First-principles data

* a-InGaZnO4 at a low density of 4.75 g/cm³, O atom (neighbours Zn at 1.98 Å (which has 4 O), Zn at 2.06 Å (5 O), In at 2.10 Å (5 O), In at 2.16 Å (5 O)), quenched, defect-free, sample ID 6, 1 eV broadening applied, energy calibrant: measured ZnO peak: LAK with a full core hole on r²SCAN geometries (remark: not checked against measurements; a learned potential made the glass) peak cross-section of the O K-edge absorption (1st of 3 peaks) 0.95 Mb, peak cross-section of the O K-edge absorption (2nd of 3 peaks) 0.68 Mb, peak cross-section of the O K-edge absorption (3rd of 3 peaks) 0.58 Mb
* In-site-doped In2O3 (Ia-3) with [Re]/([Re] + [In]) = 3.12% (9.5×10²⁰ cm⁻³), charge-neutral periodic doping, site bonded to 6 oxygen atoms, cell fixed to the undoped r2SCAN lattice, dopant site symmetry -3, no spin-orbit interaction: LAK on r²SCAN geometries (remark: the same calculation in HSE06 missed its lab check) rise of the absorption edge (undoped host with as many electrons in rigid bands) 1.184 eV, optical effective mass (undoped host with as many electrons in rigid bands) 0.392 m_e, unscreened plasma energy (undoped host with as many electrons in rigid bands) 1.83 eV
* *CHCCHCHO + *O → *CHCCHCO + *OH on Rh(100): optB88-vdW//rev-vdW-DF2 (remark: not checked against measurements) reaction energy (each species adsorbed separately) 0.04 eV
* SiH3CH3 at Ni-terminated Ni2Si(100) (δ phase, b < a < c axis convention) precovered by 2.9 PF3 per nm², surface cell area 1.05 nm²: rev-vdW-DF2 (remark: it may split as it lands) net Bader charge on the adsorbate 0.11 e, work function change on adsorption -0.29 eV, highest harmonic wavenumber of the adsorbate 3033 cm-1
* TaCl5* → TaCl4* + Cl* on Ta-precovered, Al-terminated Al3Ta(110) (17.9 Ta/nm²), surface cell area 1.4 nm²: rev-vdW-DF2 (remark: this method missed its lab check on clean surfaces' barriers; further bonds break past the saddle) energy of the transition state relative to the gas-phase reactant -6.73 eV, energy of the transition state less that on the clean surface, both relative to the gas -4.72 eV
* beta-Ga2O3 in C2/m, Zr on Ga's site next to interstitial O, in its lowest form at each charge: DFT (r2SCAN) (remark: the pair may not be bound; not checked against measurements) transition level above valence band (+2/+1) 0.01 eV, pressure coefficient of the transition level's height above the valence band (+2/+1) -3 meV/GPa, pressure coefficient of the transition level's depth below the conduction band (+2/+1) 48 meV/GPa
* amorphous indium zinc oxide with an atomic In:Zn ratio of 2:1, O atom (neighbours Zn at 1.83 Å (which has 3 O), Zn at 1.97 Å (5 O), In at 2.04 Å (4 O); 2.59 Å from the defect) at an O vacancy (charge +2; the missing O was bonded to 1 In and 3 Zn; nearest metals Zn at 1.9 Å, Zn at 2.3 Å, Zn at 2.4 Å, In at 2.5 Å and In at 3.3 Å): LAK on r²SCAN geometries (remark: such values missed their lab check; a learned potential made the glass) quadrupole coupling C_Q of ¹⁷O 5.15 MHz, field-gradient asymmetry η 0.53
* Ar segregant at the N-terminated Cu(111)/TiN(111) coincidence interface, one solute per 0.66 nm² of interface, lattice-matched at 4:3 surface cells with a 30° twist, mismatch strain of -2.4% and -2.4% taken up by TiN: DFT (PBEsol) (remark: the same calculation in r2SCAN missed its lab check; an idealized interface, with no sites tried inside the TiN) Rice-Wang change in the work of separation per solute atom (negative if embrittling) (solute on the Cu fracture surface) -5.22 eV
* Cl transport along the Σ11 (113)/[1-10] symmetric tilt grain boundary in face-centred cubic Ag: DFT (r2SCAN) (remark: this method missed its lab check) segregation energy from its most stable site in bulk Ag (negative if bound) -0.20 eV
* AlN (111) surface in F-43m, step-cut slab, t = 20.2 Å, 2D cell parameters 6.18 Å, 6.18 Å and 60°, Al atom nearest the vacuum on one side: DFT (r2SCAN) (remark: may depend on the slab's thickness) Bader charge 2.22 e, shortest Al-N distance 1.852 Å
* amorphous In-Ga-Zn oxide (In:Ga:Zn = 2:1:1), Ga atom (bonded to 4 O; 3.70 Å from the defect) at an O vacancy with one H 2.6 Å away (charge -1; as H on metal; the missing O was bonded to 3 In; the metals nearest to the vacant site are In at 1.7 Å, In at 1.8 Å, In at 2.3 Å, In at 3.1 Å and Ga at 3.4 Å): LAK on r²SCAN geometries (remark: such values missed their lab check; a learned potential made the glass; it may ionize in a larger cell; metals trap two of the electrons, and in HSE06 such forms are almost never as stable as charge +1) quadrupole coupling C_Q of ⁷¹Ga 21.7 MHz
* reaction MoOCl4* + H* → MoOCl3* + HCl* on Si-terminated Mo3Si(110) precovered with 14.8 H per nm², surface cell area 1.35 nm²: rev-vdW-DF2 (remark: this method missed its lab check on clean surfaces' barriers; the layer rearranges into a higher form than its reference, and a lower one may exist; it may split as it lands; the barrier may be too high, as the path starts above the reactants' lowest state; the barrier may be too low, as DFT didn't follow the whole path) activation barrier from the separately adsorbed reactants 1.95 eV
* Si(111):OH (one OH bound to each first-layer Si), etch step (*Si)3Si(OH) + HBr(g) → (*Si)3SiBr + H2O(g) (HBr replacing OH), 1.15 nm² surface cell: transition-state theory on HSE06-D3(BJ)//r²SCAN+rVV10 with a CCSD(T) cluster correction (remark: r2SCAN+rVV10 missed its lab check on barriers; a higher saddle may lie on the way; the saddle covers only a later part of the step) log10 of the rate constant of crossing the barrier in s⁻¹ (from the adsorbed state, 25 °C) 1.4, log10 of the rate constant of crossing the barrier in s⁻¹ (from the adsorbed state, 250 °C) 6.1, log10 of the rate constant of crossing the barrier in s⁻¹ (from the adsorbed state, 600 °C) 8.6
* bilayer of SnSSe (S-Sn-Se from the bottom) in AbC BaC stacking, stacking sequence read from the bottom up, capital letters denote anions: HSE06-D3(BJ) on r²SCAN+rVV10 geometries (remark: not checked against measurements; sensitive to the layer spacing, which this method didn't relax) energy relative to AbC AcB stacking -8.43 meV per unit cell
* diamond (C), substitutional Be complexed with substitutional Mg, charge 0, spin 1, about C3v symmetry, nucleus: C with 3 C at 1.49 to 1.51 Å and 1 Mg at 2.00 Å, with the most spin, mean of 3 alike: DD-PBE0 on HSE06 geometries isotropic ¹³C hyperfine coupling a 52.2 MHz, axial ¹³C hyperfine coupling b (A∥ = a + 2b) 25.0 MHz, net spin on the atom (in its Voronoi cell) 0.427 electrons
* amorphous Ga-Zn oxide (Ga:Zn = 1:2), O atom (bonded to 1 Ga and 3 Zn; 3.15 Å from the defect) at interstitial H (charge +1; as a hydroxyl; nearest metals Zn at 2.3 Å, Zn at 2.4 Å, Ga at 2.5 Å, Zn at 2.8 Å and Zn at 3.0 Å): LAK on r²SCAN geometries (remark: such values missed their lab check; a learned potential made the glass) quadrupole coupling C_Q of ¹⁷O 5.01 MHz
* reaction Ru(dmbd)(CO)3* → Ru(CH3C(CH)C(CH2)CH3)(CO)3* + H* on Ru(0001) precovered with 10.1 H per nm², 1.59 nm² cell, dmbd: 2,3-dimethylbutadiene: optB88-vdW//rev-vdW-DF2 (remark: the same calculation in rev-vdW-DF2 missed its lab check on clean surfaces' barriers; a ligand is bound by another atom than usual; the search may have missed a lower arrangement of the layer) activation barrier from the adsorbed reactant 0.75 eV
* wurtzite GaN in P63mc, Fe on Ga's site next to Li on Ga's site, charge -2, spin 5/2, about Cs symmetry, nucleus: Ga with 4 N at 1.93 to 1.96 Å, 3.18 Å from the atom with the most spin, mean of 2 alike: DD-PBE0 on HSE06 geometries quadrupole coupling eQVzz/h of ⁶⁹Ga -6.42 MHz, net spin on the atom (in its Voronoi cell) 0.009 electrons
* CTa in Fm-3m, (111) cleavage, fracture surfaces ending in C and Ta layers respectively, originally 1.29 Å apart: DFT (r2SCAN) (remark: r2SCAN probably overstates the clean faces' magnetism) largest atomic magnetic moment (at a rigid opening of 2.6 Å) 0.29 μB, largest atomic magnetic moment (at a rigid opening of 3.6 Å) 0.36 μB, largest atomic magnetic moment (rigidly separated, far apart) 0.39 μB
* AlH(CH3)2Cl* + RuCl3* → Al(CH3)2Cl* + RuHCl3* step on the (110) surface of RuAl with mixed Al/Ru termination: harmonic transition-state theory on RPBE//rev-vdW-DF2 (remark: an earlier saddle may be higher) log10 of the forward rate constant in s⁻¹ (200 °C, per site at unit coverages) 11.5, log10 of the forward rate constant in s⁻¹ (300 °C, per site at unit coverages) 11.4, log10 of the forward rate constant in s⁻¹ (400 °C, per site at unit coverages) 11.4, log10 of the backward rate constant in s⁻¹ (300 °C, per site at unit coverages) 4.1
* single Au adatom on a MoSe2 monolayer, before reaction with the surface: rev-vdW-DF2 (remark: the same calculation in r2SCAN+rVV10 missed its lab check) binding energy against the free atom (positive if bound) 0.94 eV
* amorphous In-Ga-Zn oxide (In:Ga:Zn = 1:3:6), O atom (bonded to 2 Ga and 2 Zn; to 2 Ga and 1 Zn without the defect; 3.98 Å from the defect) at an O vacancy holding two H (charge +2; as one H on metal and a hydroxyl; the missing O was bonded to 2 Ga and 1 Zn; nearest metals Ga at 1.8 Å, Ga at 1.9 Å, Zn at 2.6 Å, Zn at 3.2 Å and Ga at 3.4 Å): DFT (r2SCAN) (remark: such values missed their lab check; a learned potential made the glass) quadrupole coupling C_Q of ¹⁷O 4.16 MHz, field-gradient asymmetry η 0.53
* sinoite (N2OSi2), P on the Si site: DD-RSH-CAM (remark: the host's gap may be too wide; this method missed its lab check) transition level above valence band (-1/-3) 7.17 eV, transition level below conduction band (-1/-3) 0.96 eV
* near-interface oxygen vacancy in the a-Al2O3/ZnO(11-20) stack, 5.3 Å deep in the a-Al2O3 layer measured from interface 1, bonded to 3 Al: hybrid DFT (HSE06) (remark: one site in one model; one charge is only metastable; includes a wider rearrangement of the stack; not converged with the cell's size; a lower structure may be missing; this method missed its lab check) transition level above valence band of amorphous Al2O3 (+2/0) 3.66 eV, transition level below conduction band of amorphous Al2O3 (+2/0) 1.78 eV